* Mg5CuO6 (C2/m): HSE06 (remark: doubtful) theoretical widest band gap in the vicinity of the Fermi level 3.403 eV
* Nb2Pd (Fmmm), (100) surface, 9.0 Å film: vdW-DF2 WF 3.85 eV
* Nb3Ru(001) (#63), 6.8 Å film: r2SCAN WF 4.45 eV
* Ca3Ag3Ga (P-1): PBEsol lattice parameter a 4.357 angstrom, unit cell dimension b 5.899 angstrom, c 14.40 angstrom
* Ti2MoCo (#123), Ni dopant on a Co site, 1 in 8: PBEsol density of states within about 0.4 eV of the Fermi energy 0.870 states/eV per atom, net spin magnetisation per cell 0.000 μB, largest local spin magnetic moment μ_spin 0.000 μB
* PbSnSSe(010) (#11), 4.2 Å film: TPSS (remark: doubtful: it includes the strain energy of another functional's geometry) E_surf 0.15 J/m²
* La2PdCu3Sn4 (#21), Sb dopant on a Sn site (site 2 of 3), 1 in 12: HISS density of states within about 0.4 eV of the Fermi energy 0.329 states/eV per atom
* Au14CuGe (#38), neutral Ge on the Au site (site 4 of 7), 32-atom cell, from the pure elements: OFR2 (remark: doubtful: it includes the strain energy of another functional's geometry) defect formation enthalpy ΔH_f 0.34 eV
* Ta2V3Ni (#166), Nb dopant on a Ta site, 1 in 8: PBEsol substitutional energy 0.16 eV
* TaNb2C3(100) (#129), 4.7 Å film: SG4 density of states within about 0.2 eV of the Fermi energy 0.630 states/eV per atom
* Mg3Y2 (P4/mmm): PET-MAD-S 1.6 (machine-learned potential) (remark: without LO-TO splitting) highest-frequency Γ mode without LO–TO splitting 230 cm^-1
* Mg2SeBr2 (#12): r²SCAN+D3(BJ) Voigt–Reuss–Hill shear modulus 16.96 GPa, Young's modulus E in the Hill approximation 42.48 GPa, Hill-averaged Poisson ratio 0.253
* Hf2Nb2VC5 (#166), neutral vanadium vacancy, 40-atom cell: r²SCAN+SOC density of states within about 0.4 eV of the Fermi energy 0.257 states/eV per atom
* C15 ZrFe2 (Fd-3m), neutral Fe vacancy, 24-atom cell: r2SCAN density of states within about 0.4 eV of the Fermi energy 0.689 states/eV per atom, spin polarisation near the Fermi level -16.15 %, net spin magnetisation per cell 24.84 μB, largest local spin magnetic moment μ_spin 2.458 μB
* LiAgCu4Ga2S8 (Amm2): optPBE-vdW (remark: doubtful: it includes the strain energy of another functional's geometry) formation energy per atom -0.53 eV atom⁻¹
* MgZrPdZn(110) (#216), 9.2 Å film: HSE06 WF 3.93 eV
* Co6Pd (#166): PBEsol (remark: without LO-TO splitting) highest-frequency Γ mode without LO–TO splitting 288 cm^-1
* beta-cobalt aluminide, Zr dopant on an Al site, 1 in 16: PBEsol density of states within about 0.4 eV of the Fermi energy 0.548 states/eV per atom
* Y4AgIn (P4/mmm), (110) surface, 10.0 Å film: PBEsol theoretical E_g 0.00 eV
* PdPbF6 (R-3m), (11-20) surface, 11.0 Å film: PBEsol E_surf 0.14 J/m²
* SrCuInSe3 (#11): HSE06 theoretical E_g 1.11 eV
* InSiTe3, two-dimensional (2D) nanosheet: HSE06 ionization potential (IP) 5.70 eV
* IrNiO4 (#109): LDA (remark: doubtful: it includes the strain energy of another functional's geometry) formation energy per atom -1.21 eV atom⁻¹
* tetradymite-type Bi2Te2Se (#166), Mg dopant on a Bi site, 1 in 14: HSE06+D3(BJ) substitutional energy -0.87 eV